Simulation summary

formula, symmetry, case, method, result
orthorhombic Nb4Mn2Be5Si, Amm2, "double counting: fixed, bands: r2scan, kelvin: 600", "r2SCAN+DMFT at 600 K with a fixed double counting, paramagnetic", "paramagnet's gap by DMFT 0.0 eV; mass enhancement by DMFT 1.50; electronic heat capacity coefficient γ by DMFT, per formula unit 35.0 mJ/(mol K²); paramagnet's largest lasting local moment along one axis by DMFT 1.00 μB; largest instantaneous local moment along one axis by DMFT 2.21 μB"
Fe18Al20Ge, P2/m, -, DFT (r2SCAN), shear modulus 64 GPa; Young's modulus 160 GPa
tetragonal AlOsO4, P-421m, -, DFT (r2SCAN), density 7.86 g/cm³; energy above competing phases -2 meV/atom; cohesive energy 5.86 eV/atom
cubic Ni3B7O13Br, -, -, DFT (r2SCAN), largest atomic moment 1.66 μB; magnetisation 0.00 T; lead of parallel spins over the best other order -21 meV per magnetic atom